Computed values

[PBEsol+DMFT at 600 K, paramagnetic] YNiO3 (Pnma), double counting: following, kelvin: 600: PM-state E_gap (DMFT) = 0.0 eV, effective mass enhancement from dynamical mean-field theory = 3.1, Sommerfeld coefficient γ per formula unit from DMFT = 14.9 mJ/(mol K²), maximum persistent local magnetic moment along one axis in the paramagnetic state (DMFT) = 0.7 μ_B, largest instantaneous local magnetic moment along one axis from DMFT = 1.41 μ_B
[PBEsol+DMFT at 600 K with a fixed double counting, paramagnetic] Li2NbCoAs2 (#115), double counting: fixed, kelvin: 600: PM-state E_gap (DMFT) = 0.0 eV, effective mass enhancement from dynamical mean-field theory = 1.5, Sommerfeld coefficient γ per formula unit from DMFT = 11.4 mJ/(mol K²), maximum persistent local magnetic moment along one axis in the paramagnetic state (DMFT) = 0.5 μ_B, largest instantaneous local magnetic moment along one axis from DMFT = 1.73 μ_B
[PBEsol+DMFT at 600 K with a fixed double counting, paramagnetic] Cr3GaN (#115), double counting: fixed, kelvin: 600: PM-state E_gap (DMFT) = 0.0 eV, effective mass enhancement from dynamical mean-field theory = 3.2, Sommerfeld coefficient γ per formula unit from DMFT = 43.5 mJ/(mol K²), maximum persistent local magnetic moment along one axis in the paramagnetic state (DMFT) = 1.7 μ_B, largest instantaneous local magnetic moment along one axis from DMFT = 2.66 μ_B
[PBEsol+DMFT at 600 K with U = 8 eV and a fixed double counting, paramagnetic] CoV2O4 spinel, u: 8.0, double counting: fixed, kelvin: 600: PM-state E_gap (DMFT) = 0.3 eV, maximum persistent local magnetic moment along one axis in the paramagnetic state (DMFT) = 2.8 μ_B, largest instantaneous local magnetic moment along one axis from DMFT = 2.80 μ_B
[PBEsol+DMFT at 600 K, paramagnetic] CsCu3CdF12 (#166), double counting: following, kelvin: 600: PM-state E_gap (DMFT) = 3.9 eV, maximum persistent local magnetic moment along one axis in the paramagnetic state (DMFT) = 1.8 μ_B, largest instantaneous local magnetic moment along one axis from DMFT = 1.84 μ_B
[PBEsol+DMFT at 600 K with a fixed double counting, paramagnetic] HgPdV2S4 (#12), double counting: fixed, kelvin: 600: PM-state E_gap (DMFT) = 0.0 eV, effective mass enhancement from dynamical mean-field theory = 2.4, Sommerfeld coefficient γ per formula unit from DMFT = 38.5 mJ/(mol K²), maximum persistent local magnetic moment along one axis in the paramagnetic state (DMFT) = 1.3 μ_B, largest instantaneous local magnetic moment along one axis from DMFT = 2.15 μ_B
[PBEsol+DMFT at 1200 K, paramagnetic] LiMnO2 (P21/c), double counting: following, kelvin: 1200: PM-state E_gap (DMFT) = 1.5 eV, maximum persistent local magnetic moment along one axis in the paramagnetic state (DMFT) = 3.9 μ_B, largest instantaneous local magnetic moment along one axis from DMFT = 3.98 μ_B
[PBEsol+DMFT at 600 K with a fixed double counting, paramagnetic] LiV2Se4 (#12), double counting: fixed, kelvin: 600: PM-state E_gap (DMFT) = 0.0 eV, effective mass enhancement from dynamical mean-field theory = 2.6, Sommerfeld coefficient γ per formula unit from DMFT = 57.9 mJ/(mol K²), maximum persistent local magnetic moment along one axis in the paramagnetic state (DMFT) = 1.2 μ_B, largest instantaneous local magnetic moment along one axis from DMFT = 2.14 μ_B
[PBEsol+DMFT at 600 K with a fixed double counting, paramagnetic] CuNi2InS4 (I-42m), double counting: fixed, kelvin: 600: PM-state E_gap (DMFT) = 0.0 eV, effective mass enhancement from dynamical mean-field theory = 1.6, Sommerfeld coefficient γ per formula unit from DMFT = 24.4 mJ/(mol K²), maximum persistent local magnetic moment along one axis in the paramagnetic state (DMFT) = 0.4 μ_B, largest instantaneous local magnetic moment along one axis from DMFT = 1.12 μ_B
[PBEsol+DMFT at 600 K with a fixed double counting, paramagnetic] HfTiFe4 (#216), double counting: fixed, kelvin: 600: PM-state E_gap (DMFT) = 0.0 eV, effective mass enhancement from dynamical mean-field theory = 2.0, Sommerfeld coefficient γ per formula unit from DMFT = 63.4 mJ/(mol K²), maximum persistent local magnetic moment along one axis in the paramagnetic state (DMFT) = 0.9 μ_B, largest instantaneous local magnetic moment along one axis from DMFT = 2.00 μ_B
[PBEsol+DMFT at 1200 K, paramagnetic] MgAlCrO4 spinel (#74), double counting: following, kelvin: 1200: PM-state E_gap (DMFT) = 3.3 eV, maximum persistent local magnetic moment along one axis in the paramagnetic state (DMFT) = 2.9 μ_B, largest instantaneous local magnetic moment along one axis from DMFT = 3.08 μ_B
[PBEsol+DMFT at 600 K, paramagnetic] spinel CoFe2O4 (#227), double counting: following, kelvin: 600: PM-state E_gap (DMFT) = 4.3 eV, maximum persistent local magnetic moment along one axis in the paramagnetic state (DMFT) = 4.7 μ_B, largest instantaneous local magnetic moment along one axis from DMFT = 4.76 μ_B
[PBEsol+DMFT at 600 K, paramagnetic] SrMn2O4 (#20), double counting: following, kelvin: 600: PM-state E_gap (DMFT) = 1.9 eV, maximum persistent local magnetic moment along one axis in the paramagnetic state (DMFT) = 3.9 μ_B, largest instantaneous local magnetic moment along one axis from DMFT = 3.98 μ_B
[PBEsol+DMFT at 600 K, paramagnetic] Mn5Ge3N8 (#81), double counting: following, kelvin: 600: PM-state E_gap (DMFT) = 0.0 eV, maximum persistent local magnetic moment along one axis in the paramagnetic state (DMFT) = 4.6 μ_B, largest instantaneous local magnetic moment along one axis from DMFT = 4.68 μ_B
[PBEsol+DMFT at 1200 K, paramagnetic] CaCoF4 (#88), double counting: following, kelvin: 1200: PM-state E_gap (DMFT) = 7.2 eV, maximum persistent local magnetic moment along one axis in the paramagnetic state (DMFT) = 2.9 μ_B, largest instantaneous local magnetic moment along one axis from DMFT = 2.95 μ_B
[PBEsol+DMFT at 600 K with no U on the anions, paramagnetic] MnB2O4 (#82), double counting: following, kelvin: 600: PM-state E_gap (DMFT) = 4.4 eV, maximum persistent local magnetic moment along one axis in the paramagnetic state (DMFT) = 4.8 μ_B, largest instantaneous local magnetic moment along one axis from DMFT = 4.84 μ_B